Task: estimate the optB88-vdW//rev-vdW-DF2 result for the elementary step (CH3)2NNH2* → N(CH3)2* + NH2* over Ru(0001) at a (Cp) precoverage of 1.9 per nm² (1.59 nm² cell) (remark: the same calculation in rev-vdW-DF2 missed its lab check on clean surfaces' barriers; any barrier to entering the layer is left out).
Answer: transition-state energy referenced to the vapour-phase reactant -0.99 eV

Task: estimate the RPBE//rev-vdW-DF2 result for the surface reaction MoO2Cl2_ads → MoOCl2_ads + O_ads on Mo(321) with 5.4 × 10¹⁴ cm⁻² of preadsorbed Al (1.11 nm² cell).
Answer: transition-state energy referenced to the vapour-phase reactant -2.78 eV and difference in gas-referenced transition-state energy between the covered and clean surfaces (covered − clean) 1.07 eV

Task: estimate the r2SCAN+rVV10//rev-vdW-DF2 result for the dissociation of adsorbed SiH2Cl2 into adsorbed SiH2Cl and Cl on the Si-terminated C54-TiSi2(111) surface precovered with 4.4 CH3CH(CH3)O/nm² (1.36 nm² cell) (remark: the same calculation in rev-vdW-DF2 missed its lab check on clean surfaces' barriers; the layer has a lower arrangement that the search missed; the surface itself rearranges; counts from the reactant's rearranged layer; the top may be too high, as its layer is in a higher form than the reactant's; the search may have missed a lower arrangement of the layer; getting through the layer probably has a higher barrier).
Answer: transition-state energy referenced to the vapour-phase reactant 1.02 eV

Q: What does optB88-vdW//rev-vdW-DF2 give for the reaction Rh(cod)(Cp)* → Rh(Cp)* + cod* on Rh(211) precovered with 7.9 O per nm² (1.78 nm² cell, cod: 1,5-cyclooctadiene) (remark: the same calculation in rev-vdW-DF2 missed its lab check on clean surfaces' barriers; DFT didn't follow the whole path)?
A: The transition-state energy referenced to the vapour-phase reactant is -0.42 eV.